First-principles data

We ran HSE06 hybrid DFT on an O vacancy with added 2 F near the interface of amorphous SiO2 on amorphous InGaZnO4 (model 2) (2.3 Å into the amorphous InGaZnO4 from interface 1) (remark: one site in one model; includes a wider rearrangement of the stack; not checked against measurements) and found that its passivation energy gain relative to 2 free F atoms (positive = bound), for charge 0 both with and without the added atoms is 9.76 eV.